DFT results

At the vdW-DF level, Ti3YLa2O9 (space group P-3m1) (under 4 GPa pressure) shows a calculated band gap of 0.00 eV.
At the SCAN level, Nb3Mo4 (space group C2/m) shows a calculated band gap of 0.00 eV.
At the HSE06 hybrid DFT level, Ag3NbLi4O8 (space group C2/m) (constrained to the Li4NbCu3O8 lattice) shows a calculated band gap of 0.00 eV.
According to GW (G₀W₀@PBE), cubic BiLi3 has a calculated band gap of 0.87 eV. In experiments on BiLi3 (Fm-3m), the band gap is 0.7 eV (thermal gap).